LaSr₄SbTe₂Se₂ in R3m by r2SCAN+rVV10 => formation energy -2.0 eV/atom